DFT results

am-InGaZnO4, Ga atom (bonded to 5 O at 1.88 to 1.97 Å), quenched structure 7, no defects by r²SCAN with semicore states (remark: such values missed their lab check; a learned potential made the glass) => quadrupole interaction constant C_Q of the ⁷¹Ga nucleus 16.7 MHz